| formula | symmetry | system | measured | theory | length of lattice vector a [Å] | b-axis lattice constant [Å] | length of lattice vector c [Å] | D$_{calc}$ [g/cm^3] | mean nearest-neighbor separation [Å] | shortest bond length from S to its first coordination sphere [Å] |
|---|---|---|---|---|---|---|---|---|---|---|
| SiSSe | Ima2 | at 2 GPa | SiSSe (phase not stated) at ambient pressure: density = 2.63 g/cm³ (orthorhombic, shock-synthesised) | HSE06+D3 | 5.604 | 9.600 | 5.421 | 3.169 | 2.169 | 2.125 |